Calculated properties

[r2SCAN] Ba2AuAl7 (space group P4mm): K0 = 60 GPa